Computed values

GGA-PBEsol predicts that ordered W$_{0.2}$Mo$_{0.8}$Rh in P4/mmm, no. 123 has an electronic density of states near the Fermi level (within about 0.4 eV) of 0.630 states/eV per atom. PET-MAD-S 1.6 (machine-learned potential) gives a neutral palladium-on-silver antisite defect (Pd$_{Ag}$) (site 1 of 3) in Pd$_{2}$Ag$_{5}$ in C2/m, no. 12 (28-site supercell, μ_Ag at the Ag-rich limit) a defect formation enthalpy ΔH$_{f}$ of 0.27 eV.